First-principles data

rocksalt-structured AlN with 4.17% of its cation sites taken by Mg and 2.08% by Ta (zero external stress, random alloy modelled by one Al45Mg2TaN48 SQS) was studied in r2SCAN (remark: not checked against measurements), where its lattice constant a equals 4.063 Å. A C atom (in C3H8AlO2; bonded to 3 H and C; one of 2 alike) of the adsorbed product of the step O-AlMe(OiPr)* + H2O → O-Al(OH)(OiPr)* + CH4 (earlier: AlMe2(OiPr) monomer binds at O-H and loses Me as CH4) on α-cristobalite SiO2(101) with 4.9 single silanols per nm² (coverage 0.61 per nm²) was studied in r2SCAN on r2SCAN+rVV10 geometries (remark: the product may have lower forms), where its Bader charge of C (ground state) equals 0.04 e, its Bader charge of C (with the core hole, counting its charge) equals -1.09 e and its adsorbate's gain of Bader electrons with the core hole (which overstates the charge transfer) equals 0.06. Within RPBE//rev-vdW-DF2, the surface reaction Si3H8_ads + F_ads → SiH3SiH2SiH2_ads + HF_ads on Si-terminated C54-TiSi2(111) (remark: not checked against measurements) is found to have a reaction energy (each species adsorbed separately) of 0.75 eV. Within r2SCAN, monoclinic (P21/c) ZrO2 (clamped to the polar phase's (001) plane at 0% biaxial strain, in its own lowest orientation) (remark: not checked against measurements) is found to have a shortest edge of the pseudocubic cell of 5.072 Å, a middle edge of the pseudocubic cell of 5.286 Å and a longest edge of the pseudocubic cell of 5.308 Å. the formation of Mo(CH3O)(OH)F4 from MoOF4 and CH3OH via gas-phase addition was studied in ωB97X-D3(BJ), where its Hirshfeld charge on the Mo in the product equals 1.07 e. Within scalar-relativistic r2SCAN, an isolated pair of neutral B and F atoms (lowest electronic state found, spin-unrestricted) is found to have a net number of unpaired spins (0.7 Å apart) of 0.00, a net number of unpaired spins (0.8 Å apart) of 0.00, a net number of unpaired spins (0.9 Å apart) of 0.00, a net number of unpaired spins (1 Å apart) of 0.00 and a net number of unpaired spins (1.1 Å apart) of 0.00. Within r2SCAN, wurtzite Al0.67Sc0.33N containing 8.33 at.% lanthanum relative to total cations ((0001) film under -3% biaxial strain, one quasirandom Al28Sc16La4N48 supercell, lowest of the unconstrained polarization-reversal paths found, 48 f.u. reversed) (remark: not checked against measurements) is found to have a switching barrier of 50.2 meV per formula unit. the aqueous cleavage of the Ge-Ge bond of GeH2(GeH3)-GeH3 (a cluster model of germanium) by HF with H3O⁺ (3 further explicit waters, etchant at 1 mol/L, its parts already together, an alternative to the lowest path found, dissociative path) was studied in PBE0-D3(BJ)/SMD//B3LYP-D4 (remark: this method missed its lab check; rough, as a constrained structure stands in for a saddle; ωB97M-V's barriers for Ge and SiGe are far above those from measured etch rates), where its Gibbs energy barrier at 25 °C (largest rise from the reactants or any minimum reached first) equals 177.6 kJ/mol. a freestanding (-111)-oriented monoclinic HfO2 (P21/c) thin film with a thickness of 6 cation layers (bare, doped with 1 La for Hf and 1 F for O per 44 Å² cell, dopants in the second cation layer) was studied in PBEsol on r2SCAN+rVV10 geometries (remark: the same calculation in r2SCAN+rVV10 missed its lab check), where its segregation energy from the film's middle (negative if favorable) equals -0.110 eV per La. Within PBEsol ΔSCF on r2SCAN+rVV10 geometries, a surface Si atom (bonded to 3 Co, and to O of the adsorbate; 0.1 Å above the adsorbate-free surface's top heavy atom) beside intact adsorbed HCHO on bare CoSi2(111), ending in a Si-Co-Si trilayer (coverage 0.91 per nm²) (remark: its lab check passed, but had no case like this) is found to have a core-level Si 2p3/2 binding energy (from the Fermi level, calibrated to one measured line) of 99.73 eV and a core-level Si 2p3/2 binding-energy shift (relative to the substrate's own line) of 0.15 eV. the Si-terminated HfSi(210) slab with SiH2I2 adsorbed (bulk axes b < c < a) was studied in rev-vdW-DF2 (remark: this method missed its lab check; some starts fell apart, so it may be short-lived), where its adsorption energy (negative if bound) equals -2.08 eV and its formation energy (against HI(g), SiH4(g) and H2(g)) equals -3.41 eV. Within scalar-relativistic Hartree-Fock, an isolated pair of neutral Al and Sb atoms (lowest electronic state found, relative to the separate atoms) (remark: not checked against measurements) is found to have an interaction energy (2 Å apart) of 2.069 eV, an interaction energy (2.2 Å apart) of 0.364 eV and an interaction energy (2.4 Å apart) of -0.265 eV. Within PBEsol, anatase TiO2 with 1 Y for Ti and 1 Sb for Ti in 8 formula units (lowest arrangement found, stress-free, space group P1, the ideal anatase cell's axes a ≤ b, single domain at 0 K and fixed strain) (remark: the same calculation in r2SCAN+rVV10 missed its lab check; functionals disagree on whether it's polar; the cell is polar, so this may be a frozen ferroelectric's response) is found to have a mean static permittivity of 39.1, a static permittivity along a of 40.0, a static permittivity along b of 55.7 and a static permittivity along c of 21.5. Within RPBE, the Si adatom on Ni/Si-terminated fluorite NiSi2(331) (unreconstructed, termination with the lowest surface energy) (remark: the same calculation in r2SCAN missed its lab check on pure metals' adatoms; this ideal face wouldn't be stable in equilibrium) is found to have a migration barrier (along [-110]) of 0.67 eV and a migration barrier (across [-110]) of 0.76 eV. Within r2SCAN, cubic InP [F-43m] (stretched along [100] with all other stress components relaxed to a constant 8 GPa hydrostatic pressure, stress and strain in excess of their hydrostatic values) (remark: past the first instability in r2SCAN) is found to have a volume change (at 20% tensile strain) of 4.8 %, a volume change (at 22.5% tensile strain) of 5.6 %, a volume change (at 25% tensile strain) of 6.5 %, a volume change (at 27.5% tensile strain) of 7.1 %, a volume change (at 30% tensile strain) of 7.3 % and a volume change (at 32.5% tensile strain) of 7.1 %. Within transition-state theory on rev-vdW-DF2//r2SCAN+rVV10, the reaction [C4H9S]* + ZrCl4 → Cl* + [C4H9S]ZrCl3* at a full inhibitor layer of butanethiol (bound by BuSH → C4H9S* + ½ H2; 5.6 per nm²), less one molecule per cell, on bare TiN(100) slab (1.78 nm² supercell, gas pressure 10 Pa) (remark: not checked against measurements; from a constrained structure, not a true saddle; in the adsorbed product the ligand only bridges to the surface; other bonds change too; the reference layer relaxed to a lower form; with estimated vibrations) is found to have a log10 of the reverse rate constant in s⁻¹ (250 °C) of -3.5.